Simulation summary

DFT-r2SCAN gives Ga₄La₉ [I4/m, no. 87] an absorption cross section per particle volume (C_abs/V) for a small sphere immersed in water, 400 to 700 nm of 15 μm²/μm³ and an absorption cross section per particle volume (C_abs/V) for a small sphere immersed in water, 700 to 1350 nm of 4.1 μm²/μm³.
DFT-r2SCAN predicts that AlO₂SY [P4mm, no. 99] has a conduction-band effective mass parallel to the ab plane of 0.69 m_0 and an electron mass parallel to the c-axis of 0.34 m_0.
DFT-r2SCAN gives Hf₆Sb₂W [P-62m, no. 189] an absorption cross section per particle volume (C_abs/V) for a small sphere immersed in water, 400 to 700 nm of 14 μm²/μm³ and an absorption cross section per particle volume (C_abs/V) for a small sphere immersed in water, 700 to 1350 nm of 4.7 μm²/μm³.
r2SCAN+rVV10 gives SbSc₂Te [R3m, no. 160] a CIELAB lightness L* of 70, an a* value of -4, a b* of 3 and a CIELAB chroma of 5.
DFT-r2SCAN predicts that Au₃BiSr₂Zn₄ [P-4m2, no. 115] has an imaginary dielectric function ε_2 (interband only) at 0.5 eV of 89, an imaginary dielectric function ε_2 (interband only) at 0.75 eV of 47, an imaginary dielectric function ε_2 (interband only) at 1 eV of 38, an imaginary dielectric function ε_2 (interband only) at 1.25 eV of 27, an imaginary dielectric function ε_2 (interband only) at 1.5 eV of 24 and an imaginary dielectric function ε_2 (interband only) at 2 eV of 17.
r2SCAN+rVV10 predicts that Br₃SbSr₂Yb [P4/mmm, no. 123] has an electric field gradient V_zz at Sr of -8.97 ×10²¹ V/m², an electric field gradient asymmetry η at the strontium nucleus of 0.20, a modulus of the strontium nuclear quadrupole coupling e²Qq/h of 66.1 MHz, a highest zero-field quadrupole resonance frequency of the Sr nuclei of 11.0 MHz, an electric field gradient V_zz at Sb of 4.67 ×10²¹ V/m² and an electric field gradient asymmetry η at the antimony nucleus of 0.00.
DFT-r2SCAN predicts that Ge₂O₆Rb₂Zn [C222₁, no. 20] has a mean Rb Bader volume of 25.6 Å3, a mean Zn Bader volume of 11.2 Å3, a mean Ge Bader volume of 8.0 Å3 and a mean O Bader volume of 16.7 Å3.
DFT-r2SCAN gives Sr2Zn3InAl4 [P-4m2] an electric field gradient V_zz at Sr of 2.64 ×10²¹ V/m², an electric field gradient asymmetry η at the strontium nucleus of 0.32, a modulus of the strontium nuclear quadrupole coupling e²Qq/h of 19.5 MHz, a highest zero-field quadrupole resonance frequency of the Sr nuclei of 3.22 MHz, an electric field gradient V_zz at In of -8.76 ×10²¹ V/m² and an electric field gradient asymmetry η at the indium nucleus of 0.00.
r2SCAN shifted to the HSE06 gap gives K₄Nb₂O₂₃Si₈ [P-1, no. 2] a n (λ = 589 nm, E at 23° to c) of 1.62, a refractive index at 589 nm in a direction 50° from the b axis of 1.63 and a refractive index for 589 nm light polarised at an angle of 42° to the a-axis of 1.67.
DFT-r2SCAN gives ordered SrIn₂Ga₁.₅Al₀.₅ [P-4m2, no. 115] a mean Sr Bader volume of 21.2 Å3, a mean In Bader volume of 28.6 Å3, a mean Ga Bader volume of 24.7 Å3 and a mean Al Bader volume of 19.9 Å3.
DFT-r2SCAN gives GaMg₄Sr [Cmcm, no. 63] a bandwidth of hyperbolic dispersion of 0.00 eV and a ⟨ε_2^inter⟩ (800–2500 nm) of 37.
r2SCAN+rVV10 predicts that Ba7Br2Cl12 [P-6] has an elastic tensor component C11 of 55.8 GPa, an elastic tensor component C12 of 31.2 GPa, an elastic tensor component C13 of 24.1 GPa, an elastic tensor component C33 of 47.7 GPa and an elastic tensor component C44 of 13.3 GPa.